## low-density a-InGaZnO4 model with ρ = 4.75 g·cm⁻³, O atom (bonded to 1 In, 1 Ga and 1 Zn; 2.90 Å from the defect) at an O vacancy (charge 0; the missing O was bonded to 1 In and 2 Ga; nearest metals Ga at 1.5 Å, In at 1.9 Å, Ga at 2.7 Å, Zn at 3.2 Å and Zn at 3.3 Å)
r²SCAN results
remark: such values missed their lab check; a learned potential made the glass
¹⁷O C_Q: 5.32 MHz
quadrupolar asymmetry: 0.15

## a-SiO2 (normal density, bond-switching model), one H2 molecule
rev-vdW-DF2 on r2SCAN+rVV10 geometries results
remark: the same calculation in r2SCAN+rVV10 missed its lab check on average over such films; the glass is a bond-switching model; in some cells what the saddle joins is unconfirmed
median permeation barrier over 5 cells (highest point on the lowest-barrier path through the glass, relative to the free gas): 0.20 eV
median migration energy Em of 5 model cells (deepest site to the peak of the lowest-barrier path across the glass): 0.35 eV